Formula	Space group	System	Theory	V/N [Å^3/atom]
GaMoO3	R-3	-	r²SCAN+U	10.8
TiMnRuAl	F-43m	-	PBEsol	13.3
Ti3Co2NiCuIn	Pmm2	-	r2SCAN	14.0
Ba2CuTaTe5	P1	-	r2SCAN	32.1
Ir4Si3	I4/mmm	-	r2SCAN	13.4
Ag2Be2SnS5	C2	-	r²SCAN+rVV10	19.3
Mg3Ta2N4	P2_1/m	non-spin-polarized	r2SCAN	11.5
CaMg5Bi3	P6_3/mmc	-	r2SCAN	26.5